Calculated properties

| crystal | space group | system | method | remark | result |
|---|---|---|---|---|---|
| Nb4Ni4Si3Ge | I4mm | - | MACE-MPA-0 (machine-learned potential) | - | V/N 14.0 Å^3/atom |
| cubic CsYbCl3 | - | +2.4% axial strain along [110] at fixed cross-section | PBEsol | without LO-TO splitting | highest-frequency Γ mode without LO–TO splitting 241 cm^-1 |
| Cs2Y2S3Te | P3m1 | - | rev-vdW-DF2 | doubtful: it includes the strain energy of another functional's geometry | ΔEf -1.86 eV atom⁻¹ |
| ordered Zn0.5Cd0.5Se0.25S0.5Te0.25 | Cm | - | Stillinger-Weber (force field) | - | V/N 25.1 Å^3/atom |
| MgCd2Ir9 | Imm2 | - | r2SCAN | - | average distance between Cd and its 12 nearest neighbours 2.781 Å |
| La3Y3Zn3AlIn2 | Imm2 | - | r2SCAN | - | calculated density 5.944 g cm⁻³; avg. NN distance rNN 3.214 Å; unit cell dimension a 5.309 Å; cell length b 15.93 Å; lattice parameter c 7.505 Å; average distance from the In site to its 8 nearest neighbors 3.274 Å |
| BaAg2Br8 | I422 | uniaxial strain ε = +2% along [110] | optB88-vdW | - | theoretical energy band gap 0.00 eV |
| LaAlCO | R-3m | - | HSE06 | - | V/N 15.3 Å^3/atom |